Relaxed structures from a DFT study of OH adsorbed on bare monoclinic WO3(001)

They can include metastable forms and reference structures, such as a clean host or a free molecule. Learned potentials proposed many of the starting structures, and made any amorphous part.

A slab (HO97W32, net moment 1 μB), relaxed in r2SCAN+rVV10 with the first 64 atoms held:
130
Lattice="10.4162 0 0 -0.0416 10.4161 0 0 0 33" pbc="T T F"
O 4.424 1.112 5
O 9.318 1.441 5.007
O 9.612 6.32 5
O 4.089 6.649 5.007
W 4.149 1.048 6.661
W 9.277 1.123 6.662
O 8.126 4.812 6.746
O 2.88 4.854 6.699
W 4.048 6.331 6.662
W 9.336 6.256 6.661
O 2.897 10.02 6.746
O 8.067 10.062 6.699
O 2.665 2.281 6.782
O 5.561 5.127 6.781
O 7.852 7.489 6.782
O 0.332 10.335 6.781
O 7.856 2.3 7.171
O 0.109 2.528 7.24
O 5.28 2.561 7.194
O 0.368 5.108 7.168
O 2.628 7.508 7.171
O 5.297 7.737 7.24
O 0.051 7.769 7.194
O 5.555 10.316 7.168
W 1.564 3.659 7.407
W 6.673 3.763 7.408
W 6.751 8.867 7.407
W 1.444 8.971 7.408
O 9.296 0.739 8.964
O 3.805 1.02 8.976
O 4.067 5.947 8.964
O 8.992 6.228 8.976
O 1.916 3.687 9.095
O 6.723 4.072 9.104
O 7.103 8.895 9.095
O 1.494 9.28 9.104
W 4.215 0.994 10.665
W 9.344 1.102 10.664
O 0.459 2.131 10.727
O 5.624 2.179 10.667
O 8.207 2.538 10.728
O 0.05 4.708 10.725
W 9.402 6.202 10.665
W 4.115 6.31 10.664
O 5.646 7.339 10.727
O 0.395 7.387 10.667
O 2.978 7.746 10.728
O 5.237 9.916 10.725
O 3.039 2.491 11.233
O 5.211 4.751 11.222
O 2.626 5.152 11.223
O 8.226 7.699 11.233
O -0.018 9.959 11.222
O 7.813 10.36 11.223
W 1.601 3.622 11.293
W 6.707 3.693 11.293
O 7.883 5.107 11.284
W 6.788 8.83 11.293
W 1.478 8.902 11.293
O 2.654 10.315 11.284
O 4.554 1.029 12.857
O 9.432 1.367 12.868
O 9.741 6.237 12.857
O 4.203 6.575 12.868
O 6.735 3.246 12.975
O 1.208 3.584 12.989
O 1.508 8.458 12.978
O 6.392 8.794 12.988
W 9.464 0.918 14.548
W 4.157 0.978 14.549
W 4.237 6.123 14.548
O 2.723 2.119 14.619
O 3.072 4.711 14.554
O 8.323 4.666 14.603
O 5.746 5.083 14.61
W 9.342 6.185 14.561
O 7.918 7.339 14.624
O 3.101 9.87 14.59
O 8.253 9.924 14.551
O 0.515 10.291 14.615
O 7.967 2.083 15.11
O 5.291 2.487 15.12
O 0.499 5.12 15.11
O 2.743 7.29 15.114
O 0.077 7.7 15.136
O 5.679 10.33 15.111
O 0.133 2.441 15.181
W 6.816 3.507 15.17
W 1.545 3.611 15.179
O 5.325 7.646 15.182
W 1.597 8.719 15.166
W 6.731 8.822 15.18
O 9.442 0.549 16.718
O 4.236 5.745 16.726
O 9.052 6.101 16.744
O 3.847 0.893 16.753
O 1.968 3.581 16.867
O 6.856 3.877 16.868
O 7.137 8.816 16.873
O 1.693 9.134 16.861
W 4.216 0.93 18.438
W 9.488 0.865 18.413
W 4.282 6.063 18.421
W 9.458 6.144 18.443
O 0.48 7.314 18.364
O 5.642 2.066 18.591
O 8.309 2.321 18.622
O 0.184 4.681 18.625
O 3.119 7.536 18.637
O 0.476 2.042 18.663
O 5.697 7.238 18.652
O 5.338 9.891 18.691
O 8.326 7.582 19.015
O 0.141 9.887 19.001
O 3.099 2.309 19.081
O 5.359 4.677 19.061
O 2.817 5.018 19.087
O 8.041 4.973 19.072
W 1.658 8.703 19.079
O 7.998 10.24 19.106
W 1.646 3.544 19.175
W 6.903 3.518 19.153
W 6.823 8.764 19.175
O 2.831 10.16 19.186
O 9.672 6.452 20.637
O 1.455 8.24 20.71
O 6.888 3.185 20.808
O 1.343 3.519 20.834
O 6.567 8.678 20.84
H 10.371 7.114 20.865

A slab (HO97W32, net moment 1 μB), relaxed in r2SCAN+rVV10 with the first 64 atoms held:
130
Lattice="10.4162 0 0 -0.0416 10.4161 0 0 0 33" pbc="T T F"
O 4.424 1.112 5
O 9.318 1.441 5.007
O 9.612 6.32 5
O 4.089 6.649 5.007
W 4.149 1.048 6.661
W 9.277 1.123 6.662
O 8.126 4.812 6.746
O 2.88 4.854 6.699
W 4.048 6.331 6.662
W 9.336 6.256 6.661
O 2.897 10.02 6.746
O 8.067 10.062 6.699
O 2.665 2.281 6.782
O 5.561 5.127 6.781
O 7.852 7.489 6.782
O 0.332 10.335 6.781
O 7.856 2.3 7.171
O 0.109 2.528 7.24
O 5.28 2.561 7.194
O 0.368 5.108 7.168
O 2.628 7.508 7.171
O 5.297 7.737 7.24
O 0.051 7.769 7.194
O 5.555 10.316 7.168
W 1.564 3.659 7.407
W 6.673 3.763 7.408
W 6.751 8.867 7.407
W 1.444 8.971 7.408
O 9.296 0.739 8.964
O 3.805 1.02 8.976
O 4.067 5.947 8.964
O 8.992 6.228 8.976
O 1.916 3.687 9.095
O 6.723 4.072 9.104
O 7.103 8.895 9.095
O 1.494 9.28 9.104
W 4.215 0.994 10.665
W 9.344 1.102 10.664
O 0.459 2.131 10.727
O 5.624 2.179 10.667
O 8.207 2.538 10.728
O 0.05 4.708 10.725
W 9.402 6.202 10.665
W 4.115 6.31 10.664
O 5.646 7.339 10.727
O 0.395 7.387 10.667
O 2.978 7.746 10.728
O 5.237 9.916 10.725
O 3.039 2.491 11.233
O 5.211 4.751 11.222
O 2.626 5.152 11.223
O 8.226 7.699 11.233
O -0.018 9.959 11.222
O 7.813 10.36 11.223
W 1.601 3.622 11.293
W 6.707 3.693 11.293
O 7.883 5.107 11.284
W 6.788 8.83 11.293
W 1.478 8.902 11.293
O 2.654 10.315 11.284
O 4.554 1.029 12.857
O 9.432 1.367 12.868
O 9.741 6.237 12.857
O 4.203 6.575 12.868
O 6.743 3.245 12.976
O 1.203 3.596 12.987
O 1.511 8.454 12.975
O 6.387 8.801 12.988
W 4.14 0.992 14.547
W 4.244 6.124 14.546
W 9.335 6.203 14.549
W 9.473 0.917 14.561
O 2.717 2.134 14.604
O 3.069 4.715 14.557
O 8.324 4.677 14.607
O 5.747 5.082 14.582
O 7.91 7.348 14.607
O 3.093 9.875 14.597
O 8.243 9.935 14.562
O 0.515 10.287 14.616
O 7.971 2.095 15.132
O 5.294 2.49 15.117
O 0.486 5.134 15.116
O 2.744 7.28 15.115
O 0.07 7.703 15.125
O 5.662 10.333 15.123
O 0.136 2.45 15.174
W 6.819 3.511 15.158
W 1.536 3.633 15.179
O 5.321 7.645 15.18
W 1.603 8.711 15.173
W 6.721 8.837 15.176
O 9.493 0.555 16.734
O 3.804 0.933 16.731
O 4.265 5.71 16.738
O 9.026 6.151 16.738
O 6.838 3.94 16.85
O 1.951 3.616 16.869
O 7.128 8.805 16.869
O 1.692 9.077 16.871
W 4.179 0.992 18.414
O 8.339 2.394 18.396
W 4.315 5.998 18.439
W 9.379 6.209 18.426
W 9.572 0.83 18.459
O 5.656 2.079 18.524
O 0.515 2.061 18.63
O 0.461 7.268 18.57
O 0.146 4.719 18.698
O 5.697 7.235 18.666
O 3.15 7.513 18.675
O 5.317 9.915 18.671
O 8.311 7.595 19.041
O 0.183 9.845 18.966
O 7.949 10.267 19.007
O 3.102 2.356 19.052
W 6.994 3.456 19.051
O 5.402 4.657 19.08
O 2.824 5.026 19.1
O 8.054 5.008 19.124
W 6.753 8.78 19.149
O 2.837 10.187 19.149
W 1.588 3.596 19.177
W 1.738 8.669 19.153
O 9.134 1.006 20.594
O 7.076 2.967 20.686
H 8.398 1.628 20.811
O 1.331 3.509 20.841
O 1.641 8.362 20.808
O 6.54 8.752 20.823
